DFT results

Crystal	Space group	System	Functional	Remark	Core-level Al 2p binding-energy shift (relative to the perfect crystal) [eV]
wurtzite AlN	P6₃mc, no. 186	sulfur-boron pair (S_N–B_Al), charge -1, atom: Al with 3 N at 1.86 to 1.87 Å and 1 S at 2.17 Å, 2.2 Å from the defect	HSE06 ΔSCF on r²SCAN geometries	such values missed their lab check, which had only other elements	-0.43